DD-PBE0 on HSE06 geometries run on alpha-quartz SiO2 (space group P3_221), Cu_i-C_Si, charge 0, spin 1/2, about C2 symmetry, nucleus: Si with 4 O at 1.59 to 1.67 Å, 3.76 Å from the atom with the most spin, mean of 2 alike (remark: the isotropic part lacks core polarization) finished: A_iso(²⁹Si) = 0.67 MHz, anisotropic HF interaction constant b for ²⁹Si (defined by A∥ = a + 2b) = -0.28 MHz
HSE06 hybrid DFT run on 4H-SiC (space group P63mc), P on C's site next to a vacancy of C, 4H polytype, charge 0, spin 1/2, on the hexagonal site of C and the quasi-cubic site of C, about Cs symmetry, nucleus: Si with 2 C at 1.95 Å, 1 P at 2.26 Å and 1 Si at 2.37 Å, 2.83 Å from the atom with the most spin (remark: this charge is never the stable one; the isotropic part lacks core polarization) finished: A_iso(²⁹Si) = 7.69 MHz, anisotropic HF interaction constant b for ²⁹Si (defined by A∥ = a + 2b) = -4.06 MHz
r²SCAN on HSE06 geometries run on diamond cubic Si (space group Fd-3m), Si_i-In_Si, charge 0, spin 1/2, about Cs symmetry, nucleus: Si with 4 Si at 2.36 to 2.37 Å, 4.72 Å from the atom with the most spin (remark: probably depends on the cell's size; the isotropic part lacks core polarization) finished: A_iso(²⁹Si) = -81.7 MHz, anisotropic HF interaction constant b for ²⁹Si (defined by A∥ = a + 2b) = -1.74 MHz
r²SCAN on HSE06 geometries run on sinoite (Si2N2O), Cu_Si, charge +1, spin 2, about C1 symmetry, nucleus: Si with 1 O at 1.61 Å and 3 N at 1.70 to 1.76 Å, 3.0 Å from the atom with the most spin (remark: the isotropic part lacks core polarization) finished: A_iso(²⁹Si) = 7.91 MHz, anisotropic HF interaction constant b for ²⁹Si (defined by A∥ = a + 2b) = 0.20 MHz
r²SCAN on HSE06 geometries run on beta-Si3N4, V_N-C_Si, charge 0, spin 1/2, on the N site with 3 Si at a mean 1.73 Å, about Cs symmetry, nucleus: Si with 4 N at 1.72 to 1.78 Å, 2.83 Å from the atom with the most spin, mean of 2 alike (remark: the isotropic part lacks core polarization) finished: A_iso(²⁹Si) = -23.5 MHz, anisotropic HF interaction constant b for ²⁹Si (defined by A∥ = a + 2b) = -1.70 MHz